First-principles data

When a Zn atom (bonded to 4 O; 2.72 Å from the defect) at interstitial H (charge +1; as a hydroxyl; nearest metals In at 2.5 Å, In at 2.7 Å, In at 2.7 Å, Zn at 2.7 Å and Ga at 2.7 Å) in a-InGaZnO4 obtained at a quenching rate of 3 K ps⁻¹ is calculated with r2SCAN meta-GGA (remark: such values missed their lab check; a learned potential made the glass; the sign means little, as η is near 1), the ⁶⁷Zn quadrupole coupling C_Q (eQV_zz/h) is -14.8 MHz and the asymmetry ηQ of the quadrupole coupling tensor is 0.92.